Simulation summary

## β-Si3N4 in P63/m, interstitial Li, charge +1, no free-carrier scattering, 1e20 defects/cm³, averaged over directions
HSE06 (partly with r2SCAN force constants) + T-matrix and Boltzmann transport results
remark: the same calculation in r2SCAN missed its lab check on dopants that give free carriers; the defect's scattering is probably a little low; this method makes the pure crystal's conductivity far too high; rough, as an atom is too loosely held to be harmonic
Δ(1/κ) at 300 K: 0.82 m K/kW